Calculated properties

At the PBEsol (partly with r2SCAN force constants) + T-matrix and Boltzmann transport level, P on O's site in rutile SnO2 (P42/mnm) (charge +3, P relaxed off the site, like an interstitial beside a vacancy, no free-carrier scattering, 1e20 defects/cm³, averaged over directions) (remark: the same calculation in r2SCAN missed its lab check on dopants that give free carriers; the defect's scattering is probably a little low) shows a phonon heat conductivity at a temperature of 200 K of 21.8 W m⁻¹ K⁻¹, a phonon heat conductivity at a temperature of 400 K of 14.0 W m⁻¹ K⁻¹ and a phonon heat conductivity at a temperature of 600 K of 10.4 W m⁻¹ K⁻¹.

At the RPBE on r2SCAN geometries level, one impact of a neutral 50 eV Ar atom on Cl-covered Si0.5Ge0.5(100)(2×1) (two Cl per dimer, one on each atom) (θin = 0°, aimed 0.1 Å from the topmost atom, here Cl, along a line 0.10 Å from Cl 2.0 Å above the top and 0.75 Å from Ge in the top level, surface at 0 K, at peak projectile force) (remark: not checked against measurements; one trajectory, not a mean) shows a P.E. w.r.t. the resting slab and a non-interacting projectile of 26.66 eV.

According to r2SCAN-D4/SMD//B3LYP-D4, the cleavage of the Y–O bond by H2O2 (O–O bond retained) in water for the YCl2(H2O)-OY(OH)2(H2O) cluster model of Y2O3 (3 additional explicit waters, etchant concentration 1 mol/L, via initial coordination of the entering group to the metal) (remark: this method missed its lab check; includes the metal's uptake of water; the metal may hold too few waters; forms with a further bridge, which can be much lower, were left out) has a G(TS1) − G(separated reactants) for Y–O formation at 25 °C of -85.6 kJ mol⁻¹, a ΔG(separated reactants → Int2) at 25 °C, with the bond still intact and a new ligand other than water on the metal of -123.6 kJ mol⁻¹, a Gibbs free energy change from the isolated reactants to the third transition state (coupled Y-O cleavage and H transfer) at 25 °C of -89.7 kJ mol⁻¹ and a Gibbs free energy change from the separated reactants to the product complex at 25 °C of -94.7 kJ mol⁻¹.

At the r2SCAN+rVV10 level, a neutral As atom on Si's site in clean Si(001)-2×1, strained by +1.5% in its plane (2.44 nm² surface cell) (remark: a carrier lies partly on the slab's underside; its k-points omit Γ, so the gap may be too wide; the reference's carrier lies at the surface, so it depends on that one's depth) shows a highest occupied level of the slab (with As in the sixth atomic layer, relative to vacuum) of -5.03 eV, a lowest unoccupied level of the slab (with As in the sixth atomic layer, relative to vacuum) of -4.90 eV, a highest occupied level of the slab (with As in the ninth atomic layer, relative to vacuum) of -5.01 eV and a lowest unoccupied level of the slab (with As in the ninth atomic layer, relative to vacuum) of -4.89 eV.

According to DFT (PBEsol), the [001] step on the (110) surface of Ir (Fm-3m) (obtained from the unreconstructed stepped (650) surface with single-layer steps and 14.9 Å terraces) (remark: rough, as it depends on the slab's thickness; such dipoles came out smaller than the few measured ones) has a dipole moment per step-edge period μ_step (positive for a work function decrease) of 0.022 D.

According to r2SCAN meta-GGA, a Ga atom (bonded to 4 O and 1 H; to 5 O without the defect; 1.74 Å from the defect) at an O vacancy holding one H (charge -1; as H on metal; the missing O was bonded to 2 Ga and 2 Zn; nearest metals Zn at 1.3 Å, Ga at 1.9 Å, Ga at 2.4 Å, Zn at 2.5 Å and Zn at 2.9 Å) in amorphous In-Ga-Zn oxide (In:Ga:Zn = 1:1:4) (remark: not checked against measurements; a learned potential made the glass; metals trap two of the electrons, and in HSE06 such forms are almost never as stable as charge +1; without the cell's charged background, about 0.2 eV higher per unit of positive charge; with the core hole its sign may differ) has a Ga 1s binding energy shift without final-state effects, relative to the Ga average in the defect-free film of 0.49 eV and a defect-induced initial-state shift in the Ga 1s binding energy of the same atom of 0.23 eV.

According to ωB97M(2) with measured sublimation enthalpies and rev-vdW-DF2's formation energy of the solid, the reaction 2 Ni(acac)2(g) + 14 Al(CH3)2Cl(g) + 13/2 H2(g) → Ni2Al3(s) + 4 Al(acac)(CH3)2(g) + 7 Al(CH3)Cl2(g) + 13 CH4(g) (acac: acetylacetonate) (remark: the same calculation in ωB97M-V missed its lab check) has a heat of reaction at 298 K (ΔH) of -17.72 eV.

At the harmonic transition-state theory on rev-vdW-DF2 level, the reaction SiO* → O* + Si* on Si-terminated Mo3Si(110) precovered with 17.7 Si per nm² (1.35 nm² surface supercell) (remark: this method missed its lab check on clean surfaces' barriers; the surface itself rearranges; the barrier may be too high, as the path starts above the reactants' lowest state; the search may have missed a lower arrangement of the layer) shows a log10 k_fwd (s⁻¹) at 200 °C of 3.8, a log10 k_fwd (s⁻¹) at 300 °C of 5.4, a log10 k_fwd (s⁻¹) at 400 °C of 6.5 and a log10 of the reverse rate coefficient in s⁻¹ per surface site at 300 °C, for unit coverages of the reacting species of 3.8.

At the optB88-vdW//rev-vdW-DF2 level, SiH3 on Si-terminated C54 TiSi2(111) with a preadsorbed fluorine density of 15.4 × 10¹⁴ atoms/cm² (1.36 nm² surface supercell) (remark: the same calculation in rev-vdW-DF2 missed its lab check on clean surfaces; the surface itself rearranges; the layer rearranges into a lower form than its reference; the layer has a lower arrangement that the search missed; may include a further rebuilding of the surface) shows a formation energy ΔEf with respect to gaseous SiH4 and H2 of 0.49 eV and an adsorption energy penalty vs. the clean surface (positive = weaker binding) of 0.84 eV.

According to r2SCAN meta-GGA, a Ga atom (bonded to 6 O; to 5 O without the defect; 2.60 Å from the defect) at an O vacancy (charge +2; the missing O was bonded to 2 In and 2 Ga; nearest metals In at 1.8 Å, Ga at 2.1 Å, In at 2.2 Å, Ga at 2.6 Å and Ga at 3.4 Å) in a-InGaO (In:Ga = 2:1) (remark: not checked against measurements; a learned potential made the glass; includes a lasting rearrangement of the glass; without the cell's charged background, about 0.2 eV higher per unit of positive charge; with the core hole its sign may differ) has a Ga 1s binding energy shift without final-state effects, relative to the Ga average in the defect-free film of -0.10 eV and a defect-induced initial-state shift in the Ga 1s binding energy of the same atom of -0.20 eV.

According to scalar-relativistic PBE0, the isolated neutral La–Re diatomic system (state: lowest found, energy reference: free atoms) (remark: not checked against measurements) has an interatomic potential energy U(r) at r = 0.9 Å of 502.8 eV and an interatomic potential energy U(r) at r = 1 Å of 311.3 eV.

According to DFT-LDA, anatase TiO2 with 2 La for Ti and 1 W for Ti in 8 formula units (lowest arrangement found, stress-free, space group P1, the ideal anatase cell's axes a ≤ b) (remark: not checked against measurements; the anatase cell is probably only metastable; the anatase cell is partly reconstructed) has a largest cell-angle deviation Δθ_max from 90° of 11.4 °.

According to DFT (PBEsol), AlNi3 (Pm-3m) (L1_2 phase, under uniaxial tensile stress along [111]) has a true tensile stress at 1% strain of 3.50 GPa, a true tensile stress at 2.5% strain of 8.29 GPa, a true tensile stress at 5% strain of 15.4 GPa, a true tensile stress at 7.5% strain of 21.2 GPa and a true tensile stress at 10% strain of 25.9 GPa.

At the r2SCAN+rVV10 level, the reaction Ca-O + NH3 → Ca-NH2 + H-O of one molecule with one Ca-O bond in amorphous phase of CaMgSi2O6 (for one 2.38 Å bond chosen for a low-energy transition state, attacked Ca bonded to 5 O, leaving O bonded to 1 Si and 3 Ca at 112°, 118° and 136° to that bond) (remark: barely checked against measurements; a learned potential made the glass; other bonds change too; probably about 0.2 eV too low, to judge by coupled cluster on molecules; the search is unsure in glasses with a metal) shows an E(TS) − E(free molecule) − E(empty glass) of 0.80 eV and a reaction barrier measured from the molecule's most stable state beside the bond of 0.84 eV.

At the HSE06-D3(BJ)//r2SCAN+rVV10 level, the reaction O-H* + MoO2Cl2 → O-MoO2Cl* + HCl (first ligand exchange) on hydroxylated wurtzite ZnO(10-10), with 3.0 terminal OH, 3.0 bridging OH and 3.0 H2O per nm² (1.34 nm² surface cell) shows a calculated E_gap (thin slab, incl. surface states, before reaction) of 3.11 eV, a position of the slab's highest filled level on the vacuum scale prior to the reaction step of -6.80 eV and an E_LUMO of the slab vs. vacuum (before the step) of -3.69 eV.

According to r2SCAN+rVV10, (111)-oriented polar orthorhombic HfO2 (space group Pca2_1) between short-circuited (0001)-oriented ruthenium electrodes (6 cation planes thick, hcp Ru strained to fit the film, abrupt single-domain model, polarization counted from cubic fluorite, with 1 O removed for each outermost cation at its top interface, polarized toward the top interface) (remark: not checked against measurements; includes any change in the interface's reconstruction) has an energy of the oxygen-poor interface relative to the stoichiometric one (uncorrected, chemical potential set by O2 at 0 K) of 4.46 eV per O removed.